DFT results

When alpha-BeCl2 (Ibam) is calculated with r2SCAN meta-GGA, the strongest Raman line above 50 cm⁻¹ is 335 cm⁻¹, the scattering efficiency of the strongest Raman line above 50 cm⁻¹ is 57.7 10⁻⁹ per cm and steradian, the scattering efficiency of all the Raman lines above 50 cm⁻¹, longitudinal ones aside is 116.6 10⁻⁹ per cm and steradian, the share of the strongest Raman line in the area of all above 50 cm⁻¹, longitudinal ones aside is 50 % and the highest vibration at Γ, without the longitudinal shift is 692 cm⁻¹.
We ran r2SCAN meta-GGA on hexagonal samarium gold tin sulfide Sm3AuSnS7 (No. 173) and found that its hydrostatic piezoelectric coefficient is 17.7 pC/N, its least principal strain coefficient in a field along the polar axis is -19.2 pC/N, its largest piezoelectric shear coefficient is 59.0 pC/N and its largest coupling of a shear thickness vibration is 20.7 %.